SevenNet-l3i5 (machine-learned potential) run on CuNiCo (Imm2, orthorhombic), -1.5% equibiaxial strain in (100) finished: strain energy = 6.805 meV/atom, mean in-plane stress σ_∥ (positive = tensile) = -6.689 GPa
PBEsol run on BaB₆ (Pm3̄m, cubic), +1.5% equibiaxial strain in (111) (remark: without LO-TO splitting) finished: highest Γ-point phonon frequency = 1094 cm⁻¹
PBE0@PBE run on cubic HfO₂ finished: theoretical band gap = 6.36 eV; vs experimental value: HfO2 (monoclinic, P21/c): band gap = 5.7 eV
PBEsol run on Sr3Cr2O5Br2 (I4/mmm) finished: volumetric mass density = 5.163 g/cm3, mean nearest-neighbour distance = 2.286 Å, unit-cell parameter a = 3.915 Å, c lattice constant = 25.45 Å, ⟨d⟩ from the Cr site to its 5 NNs = 1.949 Å
PBEsol run on SnSrO₃ (R3̄m, rhombohedral), in the unit cell of SrTiO₃ (remark: without LO-TO splitting) finished: highest Γ-point phonon frequency = 885 cm⁻¹
PBE run on Mn₂SeSO₈ (Amm2, orthorhombic), AFM stacking of FM (100) layers finished: largest on-site spin moment = 4.470 μ_B, E − E_FM (FM-initialized reference) = -33.95 meV per Mn atom
PBEsol run on VTiNb₂O₈ (Cm, monoclinic) finished: magnetic moment = 0.18 μB per atom
PBE+D3(BJ) run on ordered GaTe₀.₅Se₀.₅ (P3m1, trigonal), P3m1 ordering, 40% unlike pairs finished: unit-cell parameter a = 3.939 Å, c lattice constant = 16.14 Å, volumetric mass density = 5.300 g/cm3, mean nearest-neighbour distance = 2.513 Å
PBE run on ordered Hf₀.₅Ti₀.₅S₂ (P4̄m2, tetragonal) finished: unit-cell parameter a = 4.302 Å, c lattice constant = 6.294 Å, volumetric mass density = 5.055 g/cm3, mean nearest-neighbour distance = 2.477 Å
PBEsol run on InAlP2 (P3m1), +1% biaxial strain in the (11-20) plane finished: ε_⊥ (normal to the (112̄0) plane) = -0.700 %
r2SCAN+rVV10 run on NbW₃S₈ (P6̄m2, hexagonal), +1.5% equibiaxial strain in (0001) (remark: doubtful) finished: DOS within ~0.4 eV of E_F = 0.182 states/eV per atom
PET-OMat-S (machine-learned potential) run on beta-NiAs₂, uniaxial strain ε = +1.2% along [010] finished: strain energy = 1.439 meV/atom, σ_uniaxial (tensile > 0) = 2.423 GPa